Calculated properties

When the reaction 5 MoOCl4(g) + 8 SiH3N(CH3)2(g) → Mo5Si3(s) + 5 SiCl4(g) + 3 CH3NCH2(g) + 5 HCN(g) + 5 CO(g) + 26 H2(g) is calculated with rev-vdW-DF2 (remark: this method missed its lab check, putting depositions too far uphill), the ΔE_elec of reaction is 10.71 eV, the reaction free energy ΔG(T = 200 °C, pi = 1 bar for each gas) is -11.80 eV, the reaction free energy ΔG(T = 300 °C, pi = 1 bar for each gas) is -15.62 eV and the reaction free energy ΔG(T = 400 °C, pi = 1 bar for each gas) is -19.48 eV.

When the reaction ZrCp2Cl2(g) + Si2H6(g) → ZrSi2(s) + 2 CpH(g) + H2(g) + 2 HCl(g) is calculated with rev-vdW-DF2 (remark: this method missed its lab check, putting depositions too far uphill), the ΔE_elec of reaction is 2.91 eV, the reaction free energy ΔG(T = 200 °C, pi = 1 bar for each gas) is 1.03 eV, the reaction free energy ΔG(T = 300 °C, pi = 1 bar for each gas) is 0.65 eV and the reaction free energy ΔG(T = 400 °C, pi = 1 bar for each gas) is 0.28 eV.

When the reaction Co(tmeda)Cl2(g) + HCHO(g) → Co(s) + CH3N(CH3)CHCHN(CH3)CH3(g) + CO(g) + H2(g) + 2 HCl(g) (tmeda: tetramethylethylenediamine) is calculated with optB88-vdW//rev-vdW-DF2 (remark: this method missed its lab check, putting depositions too far uphill), the ΔE_elec of reaction is 2.29 eV, the reaction free energy ΔG(T = 200 °C, pi = 1 bar for each gas) is -0.15 eV, the reaction free energy ΔG(T = 300 °C, pi = 1 bar for each gas) is -0.56 eV and the reaction free energy ΔG(T = 400 °C, pi = 1 bar for each gas) is -0.98 eV.

We ran optB88-vdW//rev-vdW-DF2 on the reaction Ni(CH2CHCH2)Cp(g) + 2 SiH3CH3(g) → NiSi2(s) + CpH(g) + 3/2 C2H2(g) + 7/2 H2(g) + 2 CH3(g) (remark: this method missed its lab check, putting depositions too far uphill) and found that its ΔE_elec of reaction is 6.04 eV, its reaction free energy ΔG(T = 200 °C, pi = 1 bar for each gas) is 2.36 eV, its reaction free energy ΔG(T = 300 °C, pi = 1 bar for each gas) is 1.71 eV and its reaction free energy ΔG(T = 400 °C, pi = 1 bar for each gas) is 1.05 eV.

We ran optB88-vdW//rev-vdW-DF2 on the reaction Cu(acac)2(g) + O3(g) → Cu(s) + Hacac(g) + CH3C(O)CHO(g) + CH2CO(g) + O2(g) (Hacac: acetylacetone (enol), acac: acetylacetonate) (remark: this method missed its lab check, putting depositions too far uphill) and found that its ΔE_elec of reaction is -1.39 eV, its reaction free energy ΔG(T = 200 °C, pi = 1 bar for each gas) is -3.25 eV, its reaction free energy ΔG(T = 300 °C, pi = 1 bar for each gas) is -3.60 eV and its reaction free energy ΔG(T = 400 °C, pi = 1 bar for each gas) is -3.94 eV.

When the reaction Pt(acac)2(g) + 3 HCHO(g) → Pt(s) + 3 C2H4(g) + 7 CO(g) + 4 H2(g) (acac: acetylacetonate) is calculated with RPBE//rev-vdW-DF2 (remark: this method missed its lab check, putting depositions too far uphill), the ΔE_elec of reaction is 5.44 eV, the reaction free energy ΔG(T = 200 °C, pi = 1 bar for each gas) is -2.80 eV, the reaction free energy ΔG(T = 300 °C, pi = 1 bar for each gas) is -4.26 eV and the reaction free energy ΔG(T = 400 °C, pi = 1 bar for each gas) is -5.71 eV.

When the reaction 2 Al(CH3CH(CH2)CH3)3(g) + Cu(acac)2(g) → CuAl2(s) + 3/2 CH3CHCHC(CH3)O(g) + 6 CH3C(CH2)CH3(g) + 5/2 CO(g) + 4 H2(g) (acac: acetylacetonate) is calculated with optB88-vdW//rev-vdW-DF2 (remark: this method missed its lab check, putting depositions too far uphill), the ΔE_elec of reaction is 6.97 eV, the reaction free energy ΔG(T = 200 °C, pi = 1 bar for each gas) is -2.21 eV, the reaction free energy ΔG(T = 300 °C, pi = 1 bar for each gas) is -3.85 eV and the reaction free energy ΔG(T = 400 °C, pi = 1 bar for each gas) is -5.50 eV.

When the WF₆/Zn(C₂H₅)₂ process for W, WF₆(g) + 6 Zn(C₂H₅)₂(g) → W(s) + 6 Zn(C₂H₅)F(g) + 6 C₂H₄(g) + 3 H₂(g) is calculated with rev-vdW-DF2 (remark: this method missed its lab check, putting depositions too far uphill), the ΔE_elec of reaction is 5.00 eV, the reaction free energy ΔG(T = 200 °C, pi = 1 bar for each gas) is -1.22 eV, the reaction free energy ΔG(T = 300 °C, pi = 1 bar for each gas) is -2.34 eV and the reaction free energy ΔG(T = 400 °C, pi = 1 bar for each gas) is -3.44 eV.

We ran RPBE//rev-vdW-DF2 on the reaction Ni(CH2CHCH2)Cp(g) + 8 HCOOH(g) → Ni(s) + 16 CO(g) + 13 H2(g) (remark: this method missed its lab check, putting depositions too far uphill) and found that its ΔE_elec of reaction is 15.78 eV, its reaction free energy ΔG(T = 200 °C, pi = 1 bar for each gas) is -0.69 eV, its reaction free energy ΔG(T = 300 °C, pi = 1 bar for each gas) is -3.43 eV and its reaction free energy ΔG(T = 400 °C, pi = 1 bar for each gas) is -6.19 eV.

When the reaction 5 Ti(C6H6)2(g) + 3 SiH3CH3(g) → Ti5Si3(s) + 10 C6H6(g) + 3/2 C2H4(g) + 6 H2(g) is calculated with r2SCAN+rVV10//rev-vdW-DF2 (remark: this method missed its lab check, putting depositions too far uphill), the ΔE_elec of reaction is -2.92 eV, the reaction free energy ΔG(T = 200 °C, pi = 1 bar for each gas) is -8.81 eV, the reaction free energy ΔG(T = 300 °C, pi = 1 bar for each gas) is -9.96 eV and the reaction free energy ΔG(T = 400 °C, pi = 1 bar for each gas) is -11.11 eV.

We ran optB88-vdW//rev-vdW-DF2 on the reaction 2 Ni(iPr-dad)2(g) + 3 Al(CH3)3(g) → Ni2Al3(s) + 11 CH3CCH(g) + 8 HCN(g) + 39/2 H2(g) (iPr-dad: 1,4-diisopropyl-1,4-diazabutadiene) (remark: this method missed its lab check, putting depositions too far uphill) and found that its ΔE_elec of reaction is 37.72 eV, its reaction free energy ΔG(T = 200 °C, pi = 1 bar for each gas) is 9.54 eV, its reaction free energy ΔG(T = 300 °C, pi = 1 bar for each gas) is 4.76 eV and its reaction free energy ΔG(T = 400 °C, pi = 1 bar for each gas) is -0.05 eV.

We ran rev-vdW-DF2 on the reaction Co(acac)3(g) + 2 SiHCl3(g) + 21/2 H2(g) → CoSi2(s) + 2 CH3CCH(g) + 9/2 C2H4(g) + 6 HCl(g) + 6 H2O(g) (acac: acetylacetonate) (remark: this method missed its lab check, putting depositions too far uphill) and found that its ΔE_elec of reaction is 7.34 eV, its reaction free energy ΔG(T = 200 °C, pi = 1 bar for each gas) is 3.19 eV, its reaction free energy ΔG(T = 300 °C, pi = 1 bar for each gas) is 2.15 eV and its reaction free energy ΔG(T = 400 °C, pi = 1 bar for each gas) is 1.16 eV.

We ran r2SCAN+rVV10//rev-vdW-DF2 on the reaction MoH2Cp2(g) + 10 O2(g) → Mo(s) + 10 CO2(g) + 6 H2(g) (remark: this method missed its lab check, putting depositions too far uphill) and found that its ΔE_elec of reaction is -39.61 eV, its reaction free energy ΔG(T = 200 °C, pi = 1 bar for each gas) is -42.85 eV, its reaction free energy ΔG(T = 300 °C, pi = 1 bar for each gas) is -43.41 eV and its reaction free energy ΔG(T = 400 °C, pi = 1 bar for each gas) is -43.98 eV.

When the reaction Sc(N(CH3)2)3(g) + SiH4(g) → ScSi(s) + 3 CH3NCH2(g) + 7/2 H2(g) is calculated with r2SCAN+rVV10//rev-vdW-DF2 (remark: this method missed its lab check, putting depositions too far uphill), the ΔE_elec of reaction is 2.99 eV, the reaction free energy ΔG(T = 200 °C, pi = 1 bar for each gas) is -0.31 eV, the reaction free energy ΔG(T = 300 °C, pi = 1 bar for each gas) is -0.89 eV and the reaction free energy ΔG(T = 400 °C, pi = 1 bar for each gas) is -1.48 eV.

When the reaction Ir(acac)(CO)2(g) + 27/2 O3(g) → Ir(s) + 7 CO2(g) + 27/2 O2(g) + 7/2 H2O(g) (acac: acetylacetonate) is calculated with RPBE//rev-vdW-DF2 (remark: this method missed its lab check, putting depositions too far uphill), the ΔE_elec of reaction is -48.09 eV, the reaction free energy ΔG(T = 200 °C, pi = 1 bar for each gas) is -54.25 eV, the reaction free energy ΔG(T = 300 °C, pi = 1 bar for each gas) is -55.56 eV and the reaction free energy ΔG(T = 400 °C, pi = 1 bar for each gas) is -56.85 eV.

When the reaction 3/2 [RhCl(CO)2]2(g) + 11/6 Si3H8(g) → Rh3Si4(s) + 3/2 SiCl2(g) + 6 CO(g) + 22/3 H2(g) is calculated with optB88-vdW//rev-vdW-DF2 (remark: this method missed its lab check, putting depositions too far uphill), the ΔE_elec of reaction is -0.69 eV.

We ran RPBE//rev-vdW-DF2 on the reaction 2 Mo((CH3)3CN)2(N(CH3)2)2(g) + 12 (CH3)3CNH2(g) → Mo2N(s) + 24 CH3CH2CH3(g) + 19/2 N2(g) (remark: this method missed its lab check, putting depositions too far uphill) and found that its ΔE_elec of reaction is -11.78 eV, its reaction free energy ΔG(T = 200 °C, pi = 1 bar for each gas) is -27.71 eV, its reaction free energy ΔG(T = 300 °C, pi = 1 bar for each gas) is -30.69 eV and its reaction free energy ΔG(T = 400 °C, pi = 1 bar for each gas) is -33.62 eV.

We ran r2SCAN+rVV10//rev-vdW-DF2 on the reaction Ti(C6H6)2(g) + (CH3)3CNH2(g) → TiN(s) + 2 C6H6(g) + CH3C(CH2)CH3(g) + 3/2 H2(g) (remark: this method missed its lab check, putting depositions too far uphill) and found that its ΔE_elec of reaction is -2.08 eV, its reaction free energy ΔG(T = 200 °C, pi = 1 bar for each gas) is -4.01 eV, its reaction free energy ΔG(T = 300 °C, pi = 1 bar for each gas) is -4.34 eV and its reaction free energy ΔG(T = 400 °C, pi = 1 bar for each gas) is -4.66 eV.

When the reaction Ru(acac)3(g) + 11/6 Al(CH3)3(g) → Ru(s) + 11/6 Al(acac)(CH3)2(g) + 2/3 CH3CHO(g) + 11/4 C2H4(g) + 5/6 CO2(g) (acac: acetylacetonate) is calculated with r2SCAN+rVV10//rev-vdW-DF2 (remark: this method missed its lab check, putting depositions too far uphill), the ΔE_elec of reaction is -2.02 eV, the reaction free energy ΔG(T = 200 °C, pi = 1 bar for each gas) is -4.42 eV, the reaction free energy ΔG(T = 300 °C, pi = 1 bar for each gas) is -4.88 eV and the reaction free energy ΔG(T = 400 °C, pi = 1 bar for each gas) is -5.34 eV.

We ran r2SCAN+rVV10//rev-vdW-DF2 on the reaction Mo((CH3)3CN)2(N(CH3)2)2(g) + 3 SiH2I2(g) → MoSi2(s) + 2 (CH3)3CNH2(g) + 2 CH3NCH2(g) + SiI2(g) + 4 HI(g) (remark: this method missed its lab check, putting depositions too far uphill) and found that its ΔE_elec of reaction is 3.40 eV, its reaction free energy ΔG(T = 200 °C, pi = 1 bar for each gas) is -0.05 eV, its reaction free energy ΔG(T = 300 °C, pi = 1 bar for each gas) is -0.73 eV and its reaction free energy ΔG(T = 400 °C, pi = 1 bar for each gas) is -1.40 eV.

When the reaction 3 HfSi(s) + SiCl4(g) → 2 HfSi2(s) + HfCl4(g) is calculated with optB88-vdW//rev-vdW-DF2 (remark: this method missed its lab check, putting depositions too far uphill), the ΔE_elec of reaction is -1.26 eV, the reaction free energy ΔG(T = 200 °C, pi = 1 bar for each gas) is -1.44 eV, the reaction free energy ΔG(T = 300 °C, pi = 1 bar for each gas) is -1.47 eV and the reaction free energy ΔG(T = 400 °C, pi = 1 bar for each gas) is -1.50 eV.

When the reaction 6 Ni(s) + Si2H6(g) → 2 Ni3Si(s) + 3 H2(g) is calculated with r2SCAN+rVV10//rev-vdW-DF2 (remark: not checked against measurements), the ΔE_elec of reaction is -4.04 eV, the reaction free energy ΔG(T = 200 °C, pi = 1 bar for each gas) is -5.07 eV, the reaction free energy ΔG(T = 300 °C, pi = 1 bar for each gas) is -5.26 eV and the reaction free energy ΔG(T = 400 °C, pi = 1 bar for each gas) is -5.46 eV.

We ran r2SCAN+rVV10//rev-vdW-DF2 on the reaction Co(s) + Al(CH3)3(g) → CoAl(s) + 3/4 C(s) + 9/4 CH4(g) (remark: this method missed its lab check, putting depositions too far uphill) and found that its ΔE_elec of reaction is -2.38 eV, its reaction free energy ΔG(T = 200 °C, pi = 1 bar for each gas) is -2.67 eV, its reaction free energy ΔG(T = 300 °C, pi = 1 bar for each gas) is -2.73 eV and its reaction free energy ΔG(T = 400 °C, pi = 1 bar for each gas) is -2.79 eV.

When HfF₄(g) + 4/3 Si₃H₈(g) → HfSi₂(s) + 2 SiF₂(g) + 16/3 H₂(g) is calculated with RPBE//rev-vdW-DF2 (remark: this method missed its lab check, putting depositions too far uphill), the ΔE_elec of reaction is 2.82 eV, the reaction free energy ΔG(T = 200 °C, pi = 1 bar for each gas) is -0.04 eV, the reaction free energy ΔG(T = 300 °C, pi = 1 bar for each gas) is -0.57 eV and the reaction free energy ΔG(T = 400 °C, pi = 1 bar for each gas) is -1.11 eV.